Computed values

r2SCAN gives V₃W₃Mo [P-1] an average net Bader charge per V atom of 0.64 e, an average net Bader charge per W atom of -0.54 e and an average net Bader charge per Mo atom of -0.30 e.
r2SCAN gives Sc3TiAs4 [Cmmm] an average net Bader charge per Sc atom of 1.65 e, an average net Bader charge per Ti atom of 1.55 e and an average net Bader charge per As atom of -1.62 e.
r2SCAN+U+rVV10 gives NaSn₂VBr₈ [P2/m] an average net Bader charge per Na atom of 0.87 e, an average net Bader charge per Sn atom of 1.21 e, an average net Bader charge per V atom of 1.63 e and an average net Bader charge per Br atom of -0.62 e.
r2SCAN gives NiRhSi₂ [P4mm] an average net Bader charge per Ni atom of -0.44 e, an average net Bader charge per Rh atom of -0.96 e and an average net Bader charge per Si atom of 0.70 e.
r2SCAN predicts that SrPdPt2 [R-3m] has an average net Bader charge per Sr atom of 1.40 e, an average net Bader charge per Pd atom of -0.22 e and an average net Bader charge per Pt atom of -0.59 e.
r2SCAN+rVV10 predicts that Rb₃AsS₃ [P2₁3] has an average net Bader charge per Rb atom of 0.81 e, an average net Bader charge per As atom of 0.73 e and an average net Bader charge per S atom of -1.05 e.
r2SCAN predicts that KNaS [Pnma] has an average net Bader charge per K atom of 0.78 e, an average net Bader charge per Na atom of 0.82 e and an average net Bader charge per S atom of -1.60 e.
r2SCAN gives Mg3Cu4Ge4 [Immm] an average net Bader charge per Mg atom of 1.63 e, an average net Bader charge per Cu atom of -0.25 e and an average net Bader charge per Ge atom of -0.97 e.